Si(111), with one Cl on each top Si atom, etch step (*Si)3SiCl + HCl(g) → (*Si)2SiCl2 + *SiH (HCl breaking the Si-Si back bond), 1.15 nm² cell
functional: transition-state theory on rev-vdW-DF2//r²SCAN+rVV10
remark: r2SCAN+rVV10 missed its lab check on barriers; other bonds change too
log10 of the rate of crossing the barrier in s⁻¹ (from the gas at 1 Torr, per free site, 25 °C): -42.1
log10 of the rate of crossing the barrier in s⁻¹ (from the gas at 1 Torr, per free site, 250 °C): -23.0
log10 of the rate of crossing the barrier in s⁻¹ (from the gas at 1 Torr, per free site, 600 °C): -12.8
log10 of the rate constant of crossing the barrier in s⁻¹ (from the adsorbed state, 25 °C): -35.4

Si0.5Ge0.5(100)-(2×1), with one H on each dimer atom, etch step (*Ge)2(*GeH)SiH + HCl(g) → (*Ge)2SiHCl + *GeH2 (HCl breaking the Si-Ge dimer bond), initial Si site coordination: 1 H at 1.49 Å + 3 Ge at 2.38/2.39/2.44 Å, A_cell = 1.22 nm²
functional: transition-state theory on r²SCAN+rVV10
remark: this method missed its lab check on barriers; one random arrangement of the alloy
log10 of the rate of crossing the barrier in s⁻¹ (from the gas at 1 Torr, per free site, 25 °C): -16.4
log10 of the rate of crossing the barrier in s⁻¹ (from the gas at 1 Torr, per free site, 250 °C): -8.0
log10 of the rate of crossing the barrier in s⁻¹ (from the gas at 1 Torr, per free site, 600 °C): -3.4
log10 of the rate constant of crossing the barrier in s⁻¹ (from the adsorbed state, 25 °C): -10.3

α-cristobalite SiO2(101) at a single-silanol coverage of 4.9 groups/nm², etch step (*O)3Ge(OH) + HCl(g) → (*O)3GeCl + H2O(g) (HCl replacing OH; Ge in place of the reacting Si atom), simulation box with 1.63 nm² in-plane area
functional: transition-state theory on rev-vdW-DF2//r²SCAN+rVV10
remark: r2SCAN+rVV10 missed its lab check on barriers
log10 of the rate of crossing the barrier in s⁻¹ (from the gas at 1 Torr, per free site, 25 °C): -1.5
log10 of the rate of crossing the barrier in s⁻¹ (from the gas at 1 Torr, per free site, 250 °C): 0.0
log10 of the rate of crossing the barrier in s⁻¹ (from the gas at 1 Torr, per free site, 600 °C): 0.9
log10 of the rate constant of crossing the barrier in s⁻¹ (from the adsorbed state, 25 °C): 3.1
log10 of the rate constant of crossing the barrier in s⁻¹ (from the adsorbed state, 250 °C): 6.9
log10 of the rate constant of crossing the barrier in s⁻¹ (from the adsorbed state, 600 °C): 8.9

otherwise H-covered 4H-SiC(000-1) with bilayer steps, reaction PH3(g) → PH2* + H* (dissociative adsorption) at two neighbouring atoms of a step's edge (bare Si and bare Si), 2.62 nm² cell
functional: transition-state theory on r²SCAN+rVV10
remark: this method missed its lab check on barriers; a barrierless path may exist; a spin crossing wasn't calculated; a structure isn't fully relaxed; its electronic state is in doubt
log10 of the rate of crossing the barrier in s⁻¹ (from the gas at 1 Torr, per free site, 1100 °C): 3.5
log10 of the rate of crossing the barrier in s⁻¹ (from the gas at 1 Torr, per free site, 1350 °C): 3.4
log10 of the rate of crossing the barrier in s⁻¹ (from the gas at 1 Torr, per free site, 1600 °C): 3.4

(0001) surface of β-Si3N4 terminated by Cl (6.0 nm⁻²) and NH (6.0 nm⁻²), etch step (*N)2(*NH)SiCl + HCl(g) → (*N)2SiCl2···*NH2 (HCl adding across the Si-N back bond (to *NH)), simulation box with 1.50 nm² in-plane area
functional: transition-state theory on RPBE//r²SCAN+rVV10
remark: r2SCAN+rVV10 missed its lab check on barriers
log10 of the rate of crossing the barrier in s⁻¹ (from the gas at 1 Torr, per free site, 25 °C): -42.1
log10 of the rate of crossing the barrier in s⁻¹ (from the gas at 1 Torr, per free site, 250 °C): -23.2
log10 of the rate of crossing the barrier in s⁻¹ (from the gas at 1 Torr, per free site, 600 °C): -13.1

H/Ge(100)-(2×1) with H-Ge-Ge-H dimers, etch step (*Ge)2(*GeH)GeH + HF(g) → (*Ge)(*GeH)GeHF + *GeH (HF breaking the Ge-Ge back bond), simulation box with 1.28 nm² in-plane area
functional: transition-state theory on HSE06-D3(BJ)//r²SCAN+rVV10
remark: r2SCAN+rVV10 missed its lab check on barriers
log10 of the rate of crossing the barrier in s⁻¹ (from the gas at 1 Torr, per free site, 25 °C): -23.6
log10 of the rate of crossing the barrier in s⁻¹ (from the gas at 1 Torr, per free site, 250 °C): -12.1
log10 of the rate of crossing the barrier in s⁻¹ (from the gas at 1 Torr, per free site, 600 °C): -5.9
log10 of the rate constant of crossing the barrier in s⁻¹ (from the adsorbed state, 25 °C): -17.5
log10 of the rate constant of crossing the barrier in s⁻¹ (from the adsorbed state, 250 °C): -4.8

amorphous InGaZnO4 with a surface OH concentration of 6.9 per nm², reaction O-SnBr3* + H2O → O-SnBr2(OH)* + HBr (co-reactant's ligand exchange; following O-H* + SnBr4 → O-SnBr3* + HBr; the grafted Sn is bonded to two O of the surface), slab model with a 1.16 nm² lateral cell
functional: transition-state theory on RPBE//r²SCAN+rVV10
remark: r2SCAN+rVV10 missed its lab check on barriers; a lower path may exist; one patch of a glass that a learned potential made; the barrier may be largely the molecule's release from another site; the products lie above the transition state; the saddle may be that of another motion
log10 of the rate of crossing the barrier in s⁻¹ (from the gas at 1 Torr, per free site, 100 °C): -14.6
log10 of the rate of crossing the barrier in s⁻¹ (from the gas at 1 Torr, per free site, 200 °C): -10.9
log10 of the rate of crossing the barrier in s⁻¹ (from the gas at 1 Torr, per free site, 300 °C): -8.4
log10 of the rate of crossing the barrier in s⁻¹ (from the gas at 1 Torr, per free site, 400 °C): -6.7
log10 of the rate constant of crossing the barrier in s⁻¹ (from the adsorbed state, 100 °C): -5.9
log10 of the rate constant of crossing the barrier in s⁻¹ (from the adsorbed state, 200 °C): -1.6